Computed values

Crystal	Space group	Method	Volume [Å³/atom]
monoclinic Y6SiAs2Te3	C2/m	r²SCAN+rVV10	27
tetragonal Ir2InGa2	I4/mmm	r²SCAN	17
Ta2PdSe7	C2/m	r²SCAN+rVV10	22
monoclinic Rb2PaPuSe4	P2/m	r²SCAN+rVV10	32
hexagonal LaNdCl6	P-6	r²SCAN+rVV10	26
tetragonal La2Zn4In3Ga	P-4m2	r²SCAN	22
monoclinic MgRhAu	Cm	r²SCAN	16
C16H13N3O5S	P-1	r²SCAN+rVV10	10